DFT results

- FrBe2BO3F2 in R32, +2% biaxial strain in the (0001) plane, other dimensions held: DD-r²SCANH calculated E$_{gap}$ 9.89 eV
- BaIn2Ga2 in I4/mmm, +1.2% biaxial strain in the (110) plane: HSE06 calculated E$_{gap}$ 0.00 eV